DFT results

Fe2Pd3Pt3 [Fmmm] by LDA (remark: not the ground state) -> magnetocrystalline anisotropy per volume (positive for an easy axis) -3.424 MJ/m³, orbital moment of the most magnetic element 0.084 μB, energy of mixing from FePd3 and FePt3 in the Pm-3m structure -12.97 meV/atom, Poisson's ratio (Hill average) 0.330, longitudinal speed of sound in a polycrystal 4.951 km/s, transverse speed of sound in a polycrystal 2.494 km/s